* beta-silicon nitride, Se_N center, S = 1/2 center of charge +2 and roughly C3h symmetry, on the N site coordinated by 3 Si at 1.73 Å on average: PBEsol on HSE06 geometries spin population summed over all N atoms 0.52 electrons, spin population summed over all Se atoms 0.45 electrons, spin population summed over all Si atoms 0.03 electrons